When an O atom (bonded to 1 In and 2 Ga; 3.01 Å from the defect) at interstitial H (charge -1; as a hydroxyl; nearest metals Zn at 2.5 Å, Ga at 2.8 Å, In at 2.9 Å, Zn at 3.0 Å and Ga at 3.1 Å) in InGaZnO4 quenched into the amorphous state at 270 K ps⁻¹ is calculated with r2SCAN meta-GGA (remark: not checked against measurements; a learned potential made the glass; metals trap two of the electrons, and in HSE06 such forms are almost never as stable as charge +1; includes a lasting rearrangement of the glass; without the cell's charged background, about 0.2 eV higher per unit of positive charge; with the core hole its sign may differ), the initial-state O 1s binding-energy shift (relative to its element's mean in the defect-free film) is -0.22 eV and the initial-state O 1s binding-energy shift (relative to the same atom without the defect) is 0.15 eV.